CoGa2TiO6 (space group R3) by r2SCAN+U -> distance to the next valence band of its spin 0.00 eV
layered lithium iron dioxide by r2SCAN+U -> distance to the next valence band of its spin 0.00 eV